Calculated properties

Calculations on the C_O defect in m-HfO₂ (charge state +4, at the O site coordinated by 3 Hf at 2.04–2.14 Å) with r²SCAN (remark: such values missed their lab check, which had only other elements; the frozen core may make Hf's shifts 10 to 20% too large) yield an initial-state Hf 4f core-level binding energy shift relative to the pristine crystal for an atom 2.0 Å from the defect center of 0.71 eV, an initial-state Hf 4f core-level binding energy shift relative to the pristine crystal for an atom 2.4 Å from the defect center of 1.04 eV, an initial-state Hf 4f core-level binding energy shift relative to the pristine crystal for an atom 2.9 Å from the defect center of 1.00 eV and an initial-state Hf 4f core-level binding energy shift relative to the pristine crystal for an atom 3.2 Å from the defect center of 1.12 eV.